Computed values

## lithium fluoride [Fm-3m], sheared along [11-2] on (111), cell otherwise free to relax
DFT (r2SCAN) results
remark: on a k-mesh that may miss the band edges
computed E_g at 17.5% strain in shear: 9.60 eV

## Si(100)-(2×1), with one I on each dimer atom, etch step (*Si)2(*SiI)SiI + F2(g) → (*Si)2SiIF + *SiIF (F2 breaking the Si-Si dimer bond), 1.18 nm² cell
r2SCAN+rVV10 results
remark: includes the strain of a crowded layer; its k-points omit Γ, so the gap may be too wide
slab HOMO energy vs. vacuum before the reaction step: -5.53 eV
lowest unoccupied level of the slab relative to the vacuum level before reaction: -4.13 eV

## an adlayer of PtCp on Pt(111), 1.69 nm² cell
RPBE//rev-vdW-DF2 results
remark: not checked against measurements; lies above a mixture of thinner and denser layers in rev-vdW-DF2
average formation energy per adsorbate at a coverage of 1.8 nm⁻², relative to bulk Pt and gas-phase CH4 and H2: 6.68 eV
average formation energy per adsorbate at a coverage of 3.0 nm⁻², relative to bulk Pt and gas-phase CH4 and H2: 6.84 eV

## elementary step H2* + I* → HI* + H* on Ti5Si3(0001) with mixed Si/Ti termination
rev-vdW-DF2 results
remark: not checked against measurements; the program warned about an electronic state
ΔE_rxn (species adsorbed separately): 1.14 eV